the aqueous [Hf(C2H5NO2)(OH)4(H2O)] complex (distorted octahedral, singlet, ligand bound by 1 carboxyl O, protonated at amine N; ligand, in any protonation state: glycinate) was studied in ωB97M-V/SMD//B3LYP-D4 with no outer waters, where its Hf–O(carboxyl) Wiberg bond index equals 0.44, its Hf–OH Wiberg bond index (min) equals 0.59, its largest Wiberg index between hafnium and any coordinated OH⁻ equals 0.83 and its Wiberg bond index for Hf–O(aqua) equals 0.27.